Computed values

Within HSE06+SOC, the Hg0.125Zn0.875Se0.9375Te0.0625–Ge heterointerface, pseudomorphic on GaAs(110) (remark: this method failed a lab check: barrier for electrons) is found to have an Ec(Ge) - Ec(Hg0.125Zn0.875Se0.9375Te0.0625) of 0.0848 eV.

monoclinic Pt5Se4(001) covered by hexagonal Ta4AlC3(0001) was studied in r2SCAN+rVV10, where its W_sep equals 3.00 J/m2, its minimum interfacial distance equals 2.57 Å and its contact potential equals -0.481 eV.

Within r2SCAN+rVV10, P213 CoSi(100) on I-42m Ag2BaGeS4(001) (remark: this method failed a lab check: work of separation) is found to have a W_sep of 1.08 J/m2.

orthorhombic GeS(001) contacted by cubic Ag(111), fit 3 was studied in r2SCAN+rVV10 with HSE06 band edges (remark: this method failed a lab check: a barrier's change between two metals on one substrate), where its Schottky barrier Φn equals 0.762 eV and its Schottky barrier Φp equals 0.927 eV.

hexagonal BeO(10-10) covered by tetragonal TiAlN2(110) [rock salt (100)] was studied in r2SCAN+rVV10, where its minimum interfacial distance equals 1.86 Å and its interface dipole (ID) equals -0.240 eV.

tetragonal ZrO2(101) covered by orthorhombic Ba2ZnAs2(010) was studied in r2SCAN+rVV10, where its W_sep equals 0.821 J/m2, its minimum interfacial distance equals 2.74 Å and its interface dipole (ID) equals -1.75 eV.

Within r2SCAN+rVV10 with HSE06 band edges, Pm-3m TiTc(110) on P4mm BaTiO3(100) (remark: this method failed a lab check: a barrier's change between two metals on one substrate) is found to have a Schottky barrier Φn of 0.119 eV and a Schottky barrier Φp of 3.17 eV.

Within r2SCAN+rVV10, cubic RuSi(110) covered by orthorhombic BeO2H2(001) is found to have a W_sep of 0.551 J/m2, a minimum interfacial distance of 1.83 Å and an interface dipole (ID) of -1.43 eV.

Within r2SCAN+rVV10, the Ta(110)/ZrO2(100) (polar orthorhombic hafnia type) interface (remark: this method failed a lab check: a work of adhesion's change between two substrates) is found to have a W_sep of 2.67 J/m2, a Wad (capped at 2γ_metal) of 2.67 J/m2 and a wetting angle θ of 93.8 degrees.

Within r2SCAN+rVV10 with HSE06 band edges, the rhombohedral KHoS2(0001)/tetragonal AgGaSe2(101) interface (remark: 4f levels left out) is found to have an Ev(KHoS2) - Ev(AgGaSe2) of 1.31 eV and an Ec(KHoS2) - Ec(AgGaSe2) of 3.10 eV.

F-43m NbFeSb(110) on F-43m ZrCoBi(110) was studied in r2SCAN+rVV10, where its W_sep equals 4.12 J/m2, its minimum interfacial distance equals 2.54 Å and its interface dipole (ID) equals 0.337 eV.

Within r2SCAN+rVV10 with HSE06 band edges, orthorhombic Bi2TeO6(010) contacted by cubic Rh(100) (remark: this method failed a lab check: a barrier's change between two metals on one substrate) is found to have a Schottky barrier Φn of 0.176 eV and a Schottky barrier Φp of 2.79 eV.

Within r2SCAN+rVV10, cubic Si(100) covered by tetragonal BaMoO4(001) is found to have a W_sep of 1.01 J/m2, a minimum interfacial distance of 1.75 Å and an interface dipole (ID) of -1.71 eV.

hexagonal AlN(11-20) covered by monoclinic MoO2(10-1) was studied in r2SCAN+rVV10, where its minimum interfacial distance equals 1.75 Å and its interface dipole (ID) equals 1.60 eV.

trigonal GaAsO4(01-12) covered by cubic Pt(111) was studied in r2SCAN+rVV10, where its minimum interfacial distance equals 2.02 Å.

Al0.125Ga0.875As0.8125Sb0.1875/In0.1875Ga0.8125As on GaAs(001) was studied in HSE06+SOC, where its Ec(In0.1875Ga0.8125As) - Ec(Al0.125Ga0.875As0.8125Sb0.1875) equals -0.313 eV, its Ev(Al0.125Ga0.875As0.8125Sb0.1875) - Ev(In0.1875Ga0.8125As) equals 0.146 eV, its calculated bandgap of Al0.125Ga0.875As0.8125Sb0.1875 equals 1.20 eV and its calculated bandgap of In0.1875Ga0.8125As equals 1.03 eV.